compound; space group; theory; remark; result
CaMgSiO4 (calcium magnesium orthosilicate); Pnma; r²SCAN; elastically unstable; "elastic constant C44 -9.4 GPa; elastic constant C55 77.8 GPa; elastic constant C66 51.3 GPa"
Ag6BiF12; P-1; r²SCAN; -; "elastic constant C11 80.0 GPa; elastic constant C12 45.4 GPa; elastic constant C13 44.6 GPa; elastic constant C22 69.7 GPa; elastic constant C23 45.1 GPa; elastic constant C33 58.1 GPa"